{"compound": "Mo3NbTi2", "space_group": "No. 5", "system": "Hf_{Mo} defect (next to 6 Mo, 4 Nb and 4 Ti), 1 in 12", "method": "DFT-r2SCAN", "substitution energy [eV]": 0.70}
{"compound": "ZnYCsTe3", "space_group": "No. 63", "system": "Hf_{Y} defect, 1 in 6", "method": "DFT-PBEsol", "substitution energy [eV]": 2.48}